B3LYP-D4/C-PCM with 12 explicit outer waters gives the aqueous [Pb(C₂H₅O₇P₂)(H₂O)₃]⁻ ion (roughly square pyramidal, singlet, ligand bound by 2 phosphoryl O, protonated at alcohol O and phosphoryl O; ligand, in any protonation state: 1-hydroxyethane-1,1-diphosphonate) a mean bond length from Pb to the ligand's phosphoryl O of 2.412 Å, a mean bond length from Pb to water of 2.687 Å, a number of hydrogen bonds donated to the outer waters of 5 and a number of hydrogen bonds accepted from the outer waters of 9.